Simulation summary

Within HSE03, trogtalite (cobalt diselenide) is found to have a magnetization M of 0.33 μB/atom.

TiTaCo<sub>6</sub> (#123) (+1.5% biaxial strain in the (100) plane) was studied in PBEsol, where its magnetization M equals 0.55 μB/atom.

MnRuCo<sub>2</sub>Pt<sub>2</sub>Ni<sub>2</sub> (#123) (-1.2% biaxial strain in the (001) plane) was studied in PBE, where its magnetization M equals 1.10 μB/atom.

MnFePtCo<sub>5</sub> (#47) (-1.2% uniaxial strain along [001]) was studied in LDA, where its magnetization M equals 1.15 μB/atom.